compound; case; theory; remark; standard deviation of the full EPR spectrum due to In, Ga and H hyperfine coupling, averaged over 29 sites [mT]; minimum standard deviation of the full EPR spectrum due to In, Ga and H hyperfine coupling among 29 sites [mT]; greatest overall electron spin resonance rms line width due to In, Ga and H hyperfine structure among 29 sites [mT]; SD (1σ) of the rms width of the whole EPR hyperfine pattern (In, Ga and H nuclei, 29 sites) [mT]
amorphous InGaZnO4 with a low mass density of 5.24 g cm⁻³; "O vacancy holding one H (charge 0; with one electron trapped on metals)"; HSE06 on r²SCAN geometries; "not checked against measurements; a learned potential made the glass; such forms are almost never the stable ones; some sites may ionize in a larger cell; some sites aren't minima in HSE06; some sites have a separate and much higher structure than the next lower charge's"; 359.3; 43.1; 754.6; 264.3